We ran B2GP-PLYP-D3(BJ)//ωB97X-D3(BJ) on gaseous ZnMe(OSiH3) (name: methyl(siloxo)zinc) (remark: not checked against measurements) and found that its first vertical ionization energy is 10.56 eV, its IE_ad is 9.96 eV, its adiabatic electron affinity is 0.04 eV and its vertical detachment energy of the anion is 1.06 eV.
When the [WO(OH)(H2O)4]²⁺ complex in water (distorted octahedral, doublet) is calculated with ωB97M-V/SMD//B3LYP-D4 with no outer waters, the IAO-derived charge on the tungsten atom is 1.97 e, the average intrinsic atomic orbital (IAO) charge per coordinated water molecule is 0.25 e, the q$_{IAO}$(O$_{oxo}$) is -0.57 e, the IAO charge on the hydroxide ligand is -0.38 e, the IAO partial charge of the most positively charged hydrogen atom is 0.468 e and the net spin population (α − β) on W is 0.99.